First-principles data

crystal; symmetry; system; method; remark; result; experimental value
CuAl2-type CrSb2; -; ferromagnetically ordered; PBE; -; "density of states within about 0.4 eV of the Fermi level 0.688 states/eV per atom; spin polarisation near the Fermi level 23.07 %; largest spin moment on one atom 2.230 μB"; CrSb2 (marcasite/loellingite type, Pnnm): ordered moment = 1.94 μB (for Cr, 4 K, neutron diffraction)
monoclinic ordered W0.125Mo0.875N; Cm, No. 8; -; PBE; -; density of states within about 0.4 eV of the Fermi level 0.407 states/eV per atom; -
rhombohedral Al4HfZrC5; R3m, No. 160; under 6 GPa pressure; LDA; -; density of states within about 0.4 eV of the Fermi level 0.158 states/eV per atom; -
monoclinic ordered TiSi0.625Ge0.375; C2/m, No. 12; -; optB88-vdW; doubtful: the average over energy may be far from the value at the Fermi level itself, and can even change the other way; density of states within about 0.4 eV of the Fermi level 0.586 states/eV per atom; -
monoclinic ordered W0.75Mo0.25Si2; C2/m, No. 12; uniaxially strained by -0.75% along [010]; PBE; -; density of states within about 0.4 eV of the Fermi level 0.131 states/eV per atom; -
CoNi4Si10; R-3m; +0.75% uniaxial strain along [0001]; LDA; -; "density of states within about 0.4 eV of the Fermi level 0.224 states/eV per atom; energy relative to the unstrained cell 0.598 meV/atom; uniaxial stress, positive in tension 1.860 GPa"; -
hexagonal Mg2Ni; -; biaxially strained by -1.2% in the (11-20) plane; PBE; -; "density of states within about 0.4 eV of the Fermi level 0.493 states/eV per atom; energy relative to the unstrained cell 2.099 meV/atom; mean in-plane stress, positive in tension -1.615 GPa"; -
Co8GeSi3; Pm; -; r2SCAN; -; "density of states within about 0.4 eV of the Fermi level 0.630 states/eV per atom; spin polarisation near the Fermi level -35.52 %; largest spin moment on one atom 1.114 μB"; -
trigonal PdNi6Cu2Sn3; P-3m1, No. 164; -; WC; -; density of states within about 0.4 eV of the Fermi level 0.562 states/eV per atom; -
VPtS2Se2; P-3m1; +1.6% biaxial strain in the (0001) plane; PBE+D3(BJ); -; "density of states within about 0.4 eV of the Fermi level 0.491 states/eV per atom; spin polarisation near the Fermi level 70.85 %; largest spin moment on one atom 1.349 μB; energy relative to the unstrained cell 4.012 meV/atom; mean in-plane stress, positive in tension 2.220 GPa"; -
Na2LiSe3; Cmcm; on the lattice of Na2LiS3; PBEsol; -; density of states within about 0.4 eV of the Fermi level 0.278 states/eV per atom; -
monoclinic TiRu3O8; P2/m, No. 10; biaxially strained by -2% in the (001) plane; PBE; -; density of states within about 0.4 eV of the Fermi level 0.622 states/eV per atom; -
hexagonal Ta5Ge3; P63/mcm, No. 193; -; PBEsol; doubtful; density of states within about 0.4 eV of the Fermi level 0.640 states/eV per atom; -
trigonal WVSe2Te2; P3m1, No. 156; same cell size and shape as WMoSe2Te2; r2SCAN; -; "density of states within about 0.4 eV of the Fermi level 0.230 states/eV per atom; spin polarisation near the Fermi level -2.84 %; largest spin moment on one atom 1.057 μB"; -
monoclinic NbMo3S3Se2Te3; Pm, No. 6; -; rSCAN; doubtful; density of states within about 0.4 eV of the Fermi level 0.282 states/eV per atom; -
trigonal PbTiCSn; P3m1, No. 156; under 8 GPa pressure; rev-vdW-DF2; -; density of states within about 0.4 eV of the Fermi level 0.561 states/eV per atom; -
tetragonal ordered InAs0.5Sb0.5; P4mm, No. 99; initial symmetry Pmm2; PBE; doubtful; density of states within about 0.4 eV of the Fermi level 0.368 states/eV per atom; -
AlB2-type WB2; -; -; rSCAN; -; density of states within about 0.4 eV of the Fermi level 0.437 states/eV per atom; -
tetragonal In6GaP5As2; I4mm, No. 107; biaxially strained by +2.4% in the (001) plane; PBEsol; doubtful: the average over energy may be far from the value at the Fermi level itself, and can even change the other way; density of states within about 0.4 eV of the Fermi level 0.477 states/eV per atom; -
monoclinic Ti5MoN6; C2/m, No. 12; uniaxially strained by -3.6% along [001]; r2SCAN; -; "density of states within about 0.4 eV of the Fermi level 0.421 states/eV per atom; energy relative to the unstrained cell 17.60 meV/atom; uniaxial stress, positive in tension -16.45 GPa"; -
Co3Bi2S2; C2/m; -; PBE; -; "density of states within about 0.4 eV of the Fermi level 0.686 states/eV per atom; spin polarisation near the Fermi level -12.58 %; largest spin moment on one atom 0.463 μB"; -
cubic Ni3O4; Fd-3m, No. 227; -; PBE; -; density of states within about 0.4 eV of the Fermi level 0.700 states/eV per atom; -
cubic CoFe2O4; Fd-3m, No. 227; -; PBEsol; -; "density of states within about 0.4 eV of the Fermi level 0.806 states/eV per atom; spin polarisation near the Fermi level -92.60 %; largest spin moment on one atom 2.142 μB"; -
Fe9PtPd2; P4/mmm; +1% biaxial strain in the (001) plane; vdW-DF-C09; -; "density of states within about 0.4 eV of the Fermi level 1.120 states/eV per atom; spin polarisation near the Fermi level -50.20 %; largest spin moment on one atom 2.713 μB"; -